compound; system; theory; remark; isotropic ¹⁷O hyperfine coupling [MHz]; principal ¹⁷O hyperfine value (smallest in size) [MHz]; principal ¹⁷O hyperfine value (middle in size) [MHz]; principal ¹⁷O hyperfine value (largest in size) [MHz]
amorphous InGaZnO4 (cooled at 3 K/ps); "O atom (neighbours Ga at 1.85 Å (which has 3 O), In at 2.18 Å (5 O), In at 2.20 Å (6 O); 3.18 Å from the defect) at an O vacancy (charge +1; the missing O was bonded to 1 Ga and 3 Zn; nearest metals Ga at 1.8 Å, Zn at 2.1 Å, Zn at 2.9 Å, Zn at 3.1 Å and Ga at 3.3 Å)"; LAK on r2SCAN geometries; "not checked against measurements; a learned potential made the glass; it may ionize in a larger cell; this form is never the stable one in HSE06"; -42.0; -31.2; -31.4; -63.3